Computed values

Task: estimate the r2SCAN result for an Ir₃Al₃Bi₄La₂O₁₈(011̄3) slab in P3̄ (remark: may be polar).
Answer: surface energy per unit area 1.37 J m⁻²

Q: What does r2SCAN+rVV10 give for a B₄As₃P(100) slab in Pmn2₁?
A: The surface energy per unit area is 1.62 J m⁻².